DFT-PBEsol gives rhombohedral Mg6ZnO7 in R-3m, #166 (-1.5% biaxial strain in the (10-10) plane) an out-of-plane strain ε⊥ for the (10-10) orientation of 0.786 %.
DFT-PBEsol predicts that In4P3As in R-3m (-0.8% biaxial strain in the (10-10) plane) has an out-of-plane strain ε⊥ for the (10-10) orientation of 0.757 %.